DFT results

compound; symmetry; method; electron effective mass for density of states calculations [m0]; effective density of states for electrons at T = 300 K [cm^-3]; separation between the lowest conduction band and the next one of the same spin [eV]; effective mass of holes [m0]; density-of-states mass m_d* for holes [m0]; valence-band effective DOS at 300 K [cm^-3]
SrFeRhO₆; P312, no. 149; r2SCAN+U; 13; 1.2e+21; 0.15; 12; 11; 9.2e+20